First-principles data

[r2SCAN+rVV10] single V atom on freestanding 1H-WSe₂ monolayer with one Se vacancy in the top Se layer, deposited from above, final relaxed position: q_Bader(V) = 0.84 e, Hirshfeld magnetic moment of V = 1.53 Bohr magnetons, M_tot = 1 Bohr magnetons, shortest V–W distance d_min = 2.57 angstrom
[HSE06 on r2SCAN+rVV10 geometries] Hf₀.₅Zr₀.₅O₂ (polar orthorhombic Pca2₁) doped with Ba on 3.12% of the cation sublattice and charge-balanced by vacancies on 1.56% of O sites, (111) film, -1% epitaxial strain, one Zr₁₆Hf₁₅BaO₆₃ SQS supercell (remark: not checked against measurements): calculated energy gap (counting any defect levels) = 5.4 eV
[DFT-HSE06] As substituting for Te in free-standing monolayer 2H-MoTe₂ (remark: such sites, shapes and spins missed their lab check): μ_spin, net, at charge -1 = 0.0 Bohr magnetons, shortest As–Mo interatomic distance at charge -1 = 2.55 angstrom, q_Bader(As), charge state -1 = -0.46 e
[DFT-r2SCAN] Ti2CdC (P63/mmc), r2SCAN structure: ballistic conductance per unit area across the (0001) plane = 0.200 ×10¹⁵ S/m², ballistic conductance per unit area across the (101̄0) plane = 0.644 ×10¹⁵ S/m², ballistic conductance per unit area across the (112̄0) plane = 0.624 ×10¹⁵ S/m², ballistic conductance per unit area across the (101̄1) plane = 0.635 ×10¹⁵ S/m²
[scalar-relativistic Hartree-Fock] free pair of neutral rhodium and silver atoms, lowest-energy state found, separate α and β spatial orbitals (remark: unlike r2SCAN's): 2M_S at R = 0.45 Å = 8, 2M_S at R = 0.7 Å = 2, 2M_S at R = 1.2 Å = 4, 2M_S at R = 1.3 Å = 0.00, 2M_S at R = 1.4 Å = 2
[r2SCAN+rVV10] rutile-phase TiO₂, (100) film at +1% biaxial strain, space group C2/m, the ideal rutile cell's axes (remark: this method missed its lab check; functionals disagree on whether it's polar; its symmetry isn't settled; r2SCAN+rVV10 missed a lab check of how strain shifts anatase's soft mode; undoped rutile TiO2 comes out much too soft): soft TO mode frequency for E ∥ a = 103 cm^-1, polar soft-mode frequency ω_SM along b = 76 cm^-1, soft TO mode frequency for E ∥ c = 62 cm^-1, soft-mode fraction of the ionic dielectric constant along a = 0.99, b-axis soft-mode contribution normalized to the b-axis ionic dielectric constant = 0.19, ratio of the soft-mode dielectric strength to the ionic permittivity along c = 1
[ωB97M-V//r2SCAN+rVV10] otherwise H-covered 4H-SiC(11-20), reaction H2O(g) → OH* + H* (dissociative adsorption; OH goes to the Si atom and H to the C atom) at two bonded surface atoms (bare Si and bare C), 1.07 nm² cell (remark: not checked against measurements): adsorption energy of the reactant before it reacts (negative values mean binding) = -1.11 eV, reaction energy ΔE, separated reactants → product = -4.08 eV
[rev-vdW-DF2//r2SCAN+rVV10] ClF₃ adsorbate on a substrate-free MoS₂ monolayer, molecular adsorption, coverage 0.72 nm⁻² (remark: not checked against measurements): adsorption energy, defined as E(adsorbate/surface) − E(surface) − E(free adsorbate) = -0.39 eV